Calculated properties

1. TaRu3Ni3Al5 in P4mm, Ag substituting for Ru (next to 8 Al, 1 Ni and 5 Ru), 1 in 12: DFT-PBEsol cell parameter a 2.993 Å, c 17.43 Å, avg. dopant–NN distance (14 neighbors) 2.784 Å, ΔV_atom/V_atom 0.396 %
2. strontium dialuminate in C2/c, substitutional vanadium on the strontium site, substituted fraction x = 1/4: DFT-HSE06 cell parameter a 12.91 Å, cell parameter along the b axis 8.966 Å, c 5.494 Å, avg. dopant–NN distance (7 neighbors) 2.568 Å, ΔV_atom/V_atom -2.769 %
3. NaInGe in F-43m, Mg substituting for Na, 1 in 8: DFT-r2SCAN cell parameter a 6.619 Å, avg. dopant–NN distance (4 neighbors) 2.768 Å, ΔV_atom/V_atom 0.823 %
4. Zr4AlN2 in Cmcm: DFT-r2SCAN cell parameter a 3.368 Å, cell parameter along the b axis 11.26 Å, c 11.70 Å
5. In2GaAl5N8 in Cm, substitutional germanium on the indium site (site 1 of 2), substituted fraction x = 1/4: DFT-r2SCAN cell parameter a 11.79 Å, cell parameter along the b axis 3.202 Å, c 11.11 Å, avg. dopant–NN distance (4 neighbors) 1.889 Å, ΔV_atom/V_atom -1.374 %
6. Ir3PtAl4 in Pmmm: DFT-r2SCAN (remark: doubtful: the k-mesh, or the interpolation on it, may be too coarse) cell parameter a 3.269 Å, cell parameter along the b axis 4.093 Å, c 8.189 Å
7. Ta4GaAlC2 in P-6m2: DFT-r2SCAN cell parameter a 3.088 Å, c 13.77 Å, calculated density 12.34 g cm⁻³, ⟨d_NN⟩ 2.339 Å, closest atom–atom distance 2.176 Å
8. RuAl2 in Fddd, Te substituting for Al, 1 in 32: DFT-r2SCAN cell parameter a 4.724 Å, cell parameter along the b axis 8.027 Å, c 8.841 Å, avg. dopant–NN distance (10 neighbors) 2.741 Å, ΔV_atom/V_atom 1.629 %
9. Si3Ge2Sn in Cm: DFT-HSE06 cell parameter a 13.36 Å, cell parameter along the b axis 4.018 Å, c 5.708 Å, calculated density 4.172 g cm⁻³, ⟨d_NN⟩ 2.418 Å, conventional unit cell angle β 115.2 deg
10. SrGa2S4 in Cccm: DFT-HSE06 cell parameter a 6.035 Å, cell parameter along the b axis 10.53 Å, c 10.58 Å
11. ZrZnInAl in Pmmm, substitutional lithium on the zinc site, substituted fraction x = 1/8: DFT-r2SCAN cell parameter a 4.139 Å, cell parameter along the b axis 4.170 Å, c 4.262 Å, avg. dopant–NN distance (12 neighbors) 2.957 Å, ΔV_atom/V_atom 0.308 %
12. InGa2As3 in C2: DFT-HSE06 cell parameter a 12.99 Å, cell parameter along the b axis 5.820 Å, c 8.246 Å, calculated density 5.375 g cm⁻³, ⟨d_NN⟩ 2.490 Å, conventional unit cell angle β 108.2 deg